First-principles data

Q: What does PBE give for HfZr2TiO8 [Pmm2] (remark: doubtful: the cell and its end members may not have kept one structure)?
A: The mixing energy relative to HfZr3O8 and HfTi3O8 in the P-4m2 structure is 23.38 meV atom⁻¹.